ZrNi$_2$Sn in P6$_3$/mmc (on the lattice of ZrNi2Ge) was studied in GGA-PBEsol, where its theoretical band gap equals 0.00 eV. Experiment gives unstrained ZrNi2Sn (Heusler, Fm-3m) a band gap of 0 eV (a metal, no gap).

Within SCAN+rVV10, CCl$_3$F$_3$Si in C2/m is found to have a theoretical smallest direct gap of 6.969 eV.